{"formula": "Ba2V3F10 (barium vanadium fluoride)", "sg": "C2/m", "xc": "r²SCAN+U shifted to the HSE06 gap", "refractive index at 589 nm (nearly perpendicular to the ab plane)": 1.59, "refractive index at 589 nm (at 17° from a)": 1.60, "refractive index at 589 nm (at 15° from b)": 1.60}
{"formula": "BaCaGe4 (barium calcium germanide)", "sg": "Immm", "xc": "r2SCAN", "wavelength (dip in reflectance) [nm]": 640, "reflectance (dip in reflectance) [%]": 37}
{"formula": "CsIn2CrF6 (cesium indium chromium fluoride)", "sg": "Pnnm", "xc": "r²SCAN+U", "magnetisation [T]": 0.18}
{"formula": "Ca-Ir-Au-Ga compound Ca2IrAu3Ga4", "sg": "P-4m2", "xc": "r2SCAN", "plasma frequency [eV]": 4.63, "rms Fermi velocity [×10⁵ m/s]": 6.79, "resistivity times mean free path [×10⁻¹⁶ Ω m²]": 16.4, "lowest plasma frequency [eV]": 3.03, "highest plasma frequency [eV]": 5.25, "resistivity times mean free path along best axis [×10⁻¹⁶ Ω m²]": 12.9}
{"formula": "Ta-Cu-Sn compound TaCuSn2", "sg": "P4/nmm", "xc": "r2SCAN", "states at the Fermi level per eV per atom of its element (Ta 5d)": 0.84, "states at the Fermi level per eV per atom of its element (Cu 3d)": 0.052, "states at the Fermi level per eV per atom of its element (Sn 5s)": 0.020, "states at the Fermi level per eV per atom of its element (Sn 5p)": 0.084}
{"formula": "O7PtRb4Si2", "sg": "P-1", "xc": "r2SCAN", "energy above hull [meV/atom]": 2, "cohesive energy [eV/atom]": 4.92, "density [g/cm³]": 4.41, "formation energy with spin-orbit coupling [eV/atom]": -2.213}
{"formula": "C12H30IN6NaO6", "sg": "R-3", "xc": "r²SCAN+rVV10", "mean electron effective mass [electron masses]": 0.66}
{"formula": "TlCu2SnCl8 (thallium copper tin chloride)", "sg": "P-1", "xc": "r²SCAN+rVV10 shifted to the HSE06 gap", "theoretical onset above band gap [eV]": 0.03, "onset of direct absorption at 10 per μm [eV]": 1.10, "direct absorption at 589 nm [per μm]": 1.1, "efficiency of an ideal solar cell 0.5 μm thick by direct absorption [%]": 24.7}
{"formula": "F2GeS", "sg": "Pnna", "xc": "r²SCAN+rVV10", "bulk over shear modulus": 1.52, "longitudinal sound speed [km/s]": 2.58, "transverse sound speed [km/s]": 1.53, "mean sound speed [km/s]": 1.69, "Debye temperature [K]": 191, "minimum lattice thermal conductivity [W/(m K)]": 0.45}
{"formula": "Fr2OsF6 (francium osmium fluoride)", "sg": "P-3m1", "xc": "r²SCAN shifted to the HSE06 gap", "refractive index at 589 nm (across c)": 1.63, "refractive index at 589 nm (along c)": 1.61}
{"formula": "Ni3AuP8 (nickel gold phosphide)", "sg": "R-3", "xc": "r2SCAN", "theoretical band gap with spin-orbit coupling [eV]": 0.00}
{"formula": "K3AcNp2Se6 (potassium actinium neptunium selenide)", "sg": "C2/m", "xc": "r²SCAN+rVV10", "mean Bader charge (K) [e]": 0.80, "mean Bader charge (Ac) [e]": 1.98, "mean Bader charge (Np) [e]": 1.81, "mean Bader charge (Se) [e]": -1.33}
{"formula": "Zn-Ga compound Zn2Ga5", "sg": "C2/c", "xc": "r2SCAN", "absorption of a small sphere in water (400 to 700 nm) [μm²/μm³]": 4.6, "absorption of a small sphere in water (700 to 1350 nm) [μm²/μm³]": 1.3}
{"formula": "Pb2Y2O7 (lead yttrium oxide)", "sg": "Fd-3m", "xc": "r2SCAN", "formation energy [eV per atom]": -2.3}
{"formula": "ScMnC2 (scandium manganese carbide)", "sg": "P6_3/mmc", "xc": "r2SCAN", "colour CIELAB (L*)": 71, "colour CIELAB (a*)": -1, "colour CIELAB (b*)": -3, "colour CIELAB (C*)": 3}
{"formula": "Y-Sc-Rh compound YSc3Rh2", "sg": "Pmc2_1", "xc": "r2SCAN", "interband ε2 (3 eV)": 15, "interband ε2 (5 eV)": 7.0}
{"formula": "Zr-Ni-Al compound ZrNiAl4", "sg": "Cmcm", "xc": "r2SCAN", "resistivity times mean free path along worst axis [×10⁻¹⁶ Ω m²]": 27.3}
{"formula": "Pb6Sb2O13", "sg": "Imm2", "case": "121Sb Mössbauer spectrum", "xc": "r2SCAN", "isomer shift against InSb (Sb) [mm/s]": 8.05, "quadrupole coupling (Sb) [mm/s]": -3.02, "field gradient Vzz (Sb) [×10²¹ V/m²]": 6.88, "field gradient's asymmetry (Sb)": 0.29}
{"formula": "C12H9FN2O", "sg": "Cc", "xc": "r²SCAN+rVV10", "electron mass (normal to the bc plane) [m_e]": 9.7, "electron mass (along b) [m_e]": 13, "electron mass (along c) [m_e]": 25}
{"formula": "Cs5UO6", "sg": "C2/m", "xc": "r2SCAN", "magnetisation [T]": 0.040, "spin polarisation at Fermi level [%]": -99}
{"formula": "HfTaO3N", "sg": "P21", "xc": "r²SCAN with spin–orbit coupling", "valence spin splitting [meV]": 50, "conduction spin splitting [meV]": 11, "conduction spin splitting coefficient α [eV Å]": 0.16}
{"formula": "PaTcPO", "sg": "P4/nmm", "xc": "r2SCAN", "volume [Å³ per atom]": 15}
{"formula": "Fe5Co4Ge (iron cobalt germanide)", "sg": "C2/m", "xc": "r2SCAN", "elastic constant (C44) [GPa]": 80.7, "elastic constant (C55) [GPa]": 120, "elastic constant (C66) [GPa]": 140, "elastic constant (C15) [GPa]": 40.6, "elastic constant (C25) [GPa]": -24.6, "elastic constant (C35) [GPa]": -11.9}
{"formula": "AgS7SiY3", "sg": "P6_3", "xc": "HSE06", "theoretical band gap [eV]": 2.8}